Calculated properties

crystal; system; functional; remark; ETS − [E(neutral passivated site) + E(NH3, gas)] [eV]
Si dangling bond back-bonded to three O atoms near the interface of SiO2 on Si0.5Ge0.5(001) strained to Si; 3.6 Å into the amorphous SiO2 from interface 2, total charge 0, reaction: Si-H + NH3 → Si-NH2 + H2; RPBE; "one path at one site in one model; not checked against measurements"; 1.86